Calculated properties

DFT-HSE06 gives Sn2BiTaO6 (Pmm2) (keeping the Pb2BiTaO6 lattice) a theoretical energy gap of 2.4 eV.
DFT-HSE06 gives PbGeO2 (P4/nmm) a theoretical energy gap of 1.9 eV.
HSE06@PBE gives Sr2ZnN2 (I4/mmm) (-2% isotropic strain within the (100) plane) a theoretical energy gap of 1.8 eV.
HSE06@PBE gives Sn2HfSiO8 (R3m) (on the lattice of Sn2GeSiO8) a theoretical energy gap of 5.0 eV.
PBE+D3(BJ) predicts that an atomically thin sheet of InSe (-1.6% in-plane uniaxial strain perpendicular to the shortest lattice vector) has a theoretical energy gap of 1.5 eV.
DFT-PBEsol gives Cs2LiInCl6 (R-3m) a theoretical energy gap of 3.3 eV.
HSE06+D3(BJ) gives Cu2O (Pn-3m) a theoretical energy gap of 2.1 eV. Measurements on Cu2O (Pn-3m) find a band gap of 2.17 eV (0 K).
DFT-PBE predicts that SnO2 (P4_2/mnm) (keeping the RuO2 lattice) has a theoretical energy gap of 2.6 eV. When unstrained SnO2 (rutile, P42/mnm) is measured, the band gap is 3.7 eV.